First-principles data

Task: estimate the HSE result for the (112̄0) surface of BiBr₆CsSr (P312) (15.3 Å film) (remark: doubtful: it includes the strain energy of another functional's geometry).
Answer: surface energy 0.17 J/m2

Q: What does HSE give for the (100) surface of BiO₅RbSr₂ (Immm) (8.5 Å film)?
A: The surface energy is 0.64 J/m2.

Task: estimate the HISS result for the (110) surface of FeIr₂Ni₈ (C2/m) (6.8 Å film) (remark: doubtful: it includes the strain energy of another functional's geometry).
Answer: surface energy 1.75 J/m2

Task: estimate the r²SCAN result for the (111) surface of Se (Pm3̄m) (9.7 Å film).
Answer: surface energy 0.14 J/m2
When Se (P3121) is measured, the mean surface energy is 0.291 J/m² (sessile drop).

Q: What does PET-OMat-S (machine-learned potential) give for the (100) surface of AuCu₅ (Cmmm) (3.7 Å film)?
A: The surface energy is 1.45 J/m2.

Task: estimate the r²SCAN result for the (001) surface of Al₆Fe₅ (Immm) (5.9 Å film) (remark: doubtful: it includes the strain energy of another functional's geometry).
Answer: surface energy 1.80 J/m2

Task: estimate the PET-OMat-S (machine-learned potential) result for the (101̄0) surface of Au₃Co₂Ti₃ (P6̄2m) (17.6 Å film).
Answer: surface energy 2.08 J/m2

Q: What does PET-OMat-S (machine-learned potential) give for the (101) surface of FeMo₂Ta₃ (P4/mmm) (9.0 Å film)?
A: The surface energy is 2.88 J/m2.

Task: estimate the DFT-LDA result for the (010) surface of IrPSb (P2₁/c) (9.3 Å film) (remark: doubtful: it includes the strain energy of another functional's geometry).
Answer: surface energy 1.72 J/m2

Q: What does BEEF-vdW give for the (100) surface of Y2Ni2Cu3 (C2/m) (8.8 Å film) (remark: doubtful: it includes the strain energy of another functional's geometry)?
A: The surface energy is 1.11 J/m2.

Task: estimate the r²SCAN result for the (010) surface of As₄Ca₅P₄ (C2/m) (12.1 Å film).
Answer: surface energy 0.64 J/m2

Task: estimate the rev-vdW-DF2 result for the (112̄0) surface of BaGaZn (P6₃/mmc) (6.5 Å film) (remark: doubtful: it includes the strain energy of another functional's geometry).
Answer: surface energy 0.73 J/m2

Q: What does HISS+SOC give for the (100) surface of Ga₂InP₃ (C2) (5.9 Å film) (remark: doubtful: it includes the strain energy of another functional's geometry)?
A: The surface energy is 0.93 J/m2.

Q: What does PET-MAD-S 1.6 (machine-learned potential) give for the (001) surface of BeBr₃Tl (C2/m) (16.3 Å film)?
A: The surface energy is 0.05 J/m2.

Q: What does GGA-PBEsol give for the (100) surface of FeNi₈Pt₂ (C2/m) (6.2 Å film)?
A: The surface energy is 2.60 J/m2.

Q: What does SevenNet-l3i5 (machine-learned potential) give for the (101) surface of Co₄CuTi₅ (P4/mmm) (11.5 Å film)?
A: The surface energy is 1.72 J/m2.